Simulation summary

crystal  case  method  remark  log10 of the rate constant of the reaction from the adsorbed state in s⁻¹ (250 °C)
amorphous SiO2 with 4.1 OH/nm²  reaction O-[C4H12NSi]* + Hf(OtBu)4 → O-Hf(OtBu)3* + [C4H12NSi]OtBu (Hf(OtBu)4 = tetrakis(tert-butoxo)hafnium) at a full inhibitor layer of bis(dimethylamino)dimethylsilane (bound by SiMe2(NMe2)2 + H* → SiC4H12N* + C2H7N; 2.1 per nm²), less one molecule per cell,, 1.45 nm² cell, gas at 10 Pa  transition-state theory on optB88-vdW//r2SCAN+rVV10  not checked against measurements; crowded by its periodic images; from a constrained structure, not a true saddle; one patch of a glass that a learned potential made; the reference layer relaxed to a lower form; the slab has a lower form; with estimated vibrations  -7.2